Simulation summary

At the LAK on r²SCAN geometries level, a Zn atom (neighbours O at 1.97, 1.97, 1.99 and 2.04 Å; nearest metal Zn at 2.93 Å; 4.66 Å from the defect) at an O vacancy with one H 2.1 Å away (charge 0; as H on metal; the missing O was bonded to 4 Zn; the metals nearest to the vacant site are Zn at 1.9 Å, Zn at 2.0 Å, Zn at 2.1 Å, Zn at 2.4 Å and Zn at 2.7 Å) in amorphous In-Zn oxide (In:Zn = 1:5) (remark: not checked against measurements; a learned potential made the glass; it may ionize in a larger cell; the isotropic part lacks core polarization; this form is never the stable one in HSE06) shows an isotropic ⁶⁷Zn hyperfine coupling of 15.0 MHz, a principal ⁶⁷Zn hyperfine value (smallest in size) of 14.6 MHz, a principal ⁶⁷Zn hyperfine value (middle in size) of 14.7 MHz and a principal ⁶⁷Zn hyperfine value (largest in size) of 15.6 MHz.
At the r2SCAN meta-GGA level, a Zn atom (neighbours O at 1.95, 2.07 and 2.17 Å; H at 1.65 Å; nearest metal Zn at 2.80 Å; 1.65 Å from the defect) at an O vacancy with one H 2.7 Å away (charge 0; as H on metal; the missing O was bonded to 1 In and 3 Zn; the metals nearest to the vacant site are Zn at 1.9 Å, Zn at 2.0 Å, In at 2.2 Å, Zn at 2.2 Å and Zn at 3.1 Å) in a-InGaZnO (In:Ga:Zn = 5:1:6) (remark: not checked against measurements; a learned potential made the glass; it may ionize in a larger cell; the isotropic part lacks core polarization; this form is never the stable one in HSE06) shows an isotropic ⁶⁷Zn hyperfine coupling of 104 MHz, a principal ⁶⁷Zn hyperfine value (smallest in size) of 97.0 MHz, a principal ⁶⁷Zn hyperfine value (middle in size) of 98.0 MHz and a principal ⁶⁷Zn hyperfine value (largest in size) of 118 MHz.